At the hybrid DFT (HSE06) level, the Si-C pair (Si$_\text{C}$–C$_\text{i}$) in cubic diamond (C) (charge +1, spin 1/2, about Cs symmetry, nucleus: C with 4 C at 1.48 to 1.58 Å, 2.18 Å from the atom with the most spin, mean of 2 alike) shows an isotropic ¹³C hyperfine coupling constant of 27.2 MHz, a ¹³C anisotropic hyperfine parameter b (A∥ = a + 2b) of 2.56 MHz, a Voronoi spin population of the atom of 0.020 electrons, a s-orbital spin population in the atom's PAW sphere of 0.004 electrons and a l = 1 component of the spin population in the atom's PAW sphere of 0.009 electrons.
According to r2SCAN on HSE06 geometries, substitutional Fe on the Si site (Fe$_\text{Si}$) in beta-CSi (3C polytype, charge +2, spin 1, about Td symmetry, nucleus: C with 4 Si at 1.87 to 1.90 Å, 3.62 Å from the atom with the most spin, mean of 12 alike) (remark: may be spin-contaminated; in a test radical the isotropic part was over 25% off the all-electron value) has an isotropic ¹³C hyperfine coupling constant of 0.47 MHz and a ¹³C anisotropic hyperfine parameter b (A∥ = a + 2b) of 0.65 MHz.